crystal; space group; system; method; remark; result
ScRhTe; F-43m; (110) surface, ending in ScRhTe over ScRhTe, from the bulk band edges; r2SCAN; -; ionization energy 3.60 eV
(100)-oriented YCrO4F surface; C2/m, no. 12; top layer O, then F and Cr; r2SCAN; -; "height of occupied surface states above the valence-band maximum (VBM) 0.31 eV; directionally averaged tensile surface stress 1.0 N/m"
(001)-oriented SrP7 surface; P2_1/c, no. 14; top layer P, then Sr, from the bulk band edges; r2SCAN; -; electron affinity χ 3.26 eV
Sr2P; P-3m1, no. 164; -; r2SCAN+rVV10; -; formation energy from the elements -1.00 eV/atom
ordered In0.5Al0.5Sb; R3m, no. 160; magnesium substituting for aluminum (Mg_Al), growth conditions giving the lowest defect formation energy; r2SCAN+rVV10 with HSE06 band edges; -; "E_f(q = 0, EF = E_VBM) 0.52 eV; E_f(q = -1, EF = E_VBM) 0.54 eV"
BeO; P63mc; Co migration by the interstitial mechanism, wurtzite, charge +1, unpaired electrons: 2; HSE06; -; Em in the (0 0 1) plane 0.94 eV
CoFe2Se4; C2/m, no. 12; palladium dissolved at low concentration; r2SCAN; "it replaces Co; with a chemical potential of -0.36 eV for the replaced atom"; enthalpy of dissolution of the solute from its elemental form -0.33 eV
(101)-oriented tetragonal spinel CuCr2O4 surface; -; top layer Cr, then Cu and, on the other side, top layer Cu, then 2 O; r2SCAN; -; "mean specific surface energy 1.73 J/m²; isotropic part of the mean tensile surface stress -1.0 N/m"
Ti2RhIrAs2; Pm, no. 6; silicon substituting for arsenic (Si_As), 1b site (0.62, 0.5, 0.38), under growth conditions most favorable to the defect; r2SCAN with HSE06 band edges; -; "E_f(q = 0, EF = E_VBM) 0.76 eV; E_f(q = -1, EF = E_VBM) 0.78 eV"
ScPd2Pb; Fm-3m; (100) surface, ending in half a plane of Pd over ScPb; r2SCAN; -; surface energy σ 1.27 J/m²
Pb2UO2(PO4)2; P-1; -; r2SCAN; -; "calculated smallest valence-to-conduction band separation at the same k-point 2.12 eV; calculated SOC-corrected band gap 2.00 eV"
BaSr2As2; P-3m1, no. 164; arsenic vacancy defect (Vac_As); DD-RSH-CAM; further charges may be stable; "(+2/+3) triple donor level above the valence band 0.20 eV; (+2/+3) triple donor level below the conduction band 2.12 eV; (+1/+2) double donor level above the valence band 1.13 eV; (+1/+2) double donor level below the conduction band 1.19 eV"